Calculations on Pb3SeTe2 (Pmmn) with SG4 (remark: doubtful: it includes the strain energy of another functional's geometry) yield a formation energy from the elements of -0.39 eV per atom.
With r²SCAN+SOC, we obtain for the (100) face of RuCeSi3 (No. 107) (4.1 Å thick) a density of electronic states g(E) within roughly 0.2 eV on either side of the Fermi level of 1.441 states/eV per atom.
Calculations on a neutral zirconium vacancy (V_Zr) in Zn4ZrY (No. 216) (24-atom cell, μ_i = μ_i(pure element)) with DFT-PBEsol yield a defect formation enthalpy ΔH_f of 0.96 eV.
With TASK, we obtain for Si substituting for As (site 6 of 6) in Al7PAs6 (Cm) (1 in 18) a calculated largest eigenvalue gap in the neighborhood of the Fermi level of 2.196 eV and a calculated E_gap (HOMO-LUMO) of 0.000 eV.
With DFT-PBEsol, we obtain for the (001) face of Sc2Ti2CBi2 (No. 139) (22.3 Å thick) a density of electronic states g(E) within roughly 0.2 eV on either side of the Fermi level of 0.708 states/eV per atom.
Calculations on GdBaO3 (No. 167) with DFT (r2SCAN) yield a lowest zone-centre optic mode frequency (negative when imaginary) of -34.94 cm^-1.
Calculations on a neutral Cr-on-Ca antisite in Ca2Cr3O8 (C2/m) (26-atom cell) with vdW-DF-cx yield a density of electronic states g(E) within roughly 0.4 eV on either side of the Fermi level of 0.474 states/eV per atom, a spin polarisation near the Fermi level of 99.98 %, a total spin moment m_s of the cell of 16 μB and a largest local spin magnetic moment μ_spin of 2.740 μB.
Calculations on a neutral tantalum self-interstitial (Ta_i) in TaCs2Br6 (No. 225) (36-atom supercell) with DFT-PBEsol yield a density of electronic states g(E) within roughly 0.4 eV on either side of the Fermi level of 0.638 states/eV per atom.
With HSEsol, we obtain for the (100) face of Al4GaN5 (No. 82) (3.5 Å thick) an electron affinity (EA) of 4.61 eV.
With r²SCAN+rVV10, we obtain for a neutral tin vacancy (V_Sn) (site 3 of 6) in Sn6GeSi5 (No. 156) (36-atom cell, μ_i = μ_i(pure element)) (remark: doubtful) a defect formation enthalpy ΔH_f of 0.63 eV.
Calculations on the (101) face of Ag2ScY3 (No. 123) (13.6 Å thick) with hybrid DFT (HSE06) yield a calculated energy gap of 0.00 eV.
With rev-vdW-DF2, we obtain for the (101) surface of Ba4SrZn5 (P4/mmm) (11.6 Å film) (remark: doubtful) a density of electronic states g(E) within roughly 0.2 eV on either side of the Fermi level of 0.907 states/eV per atom.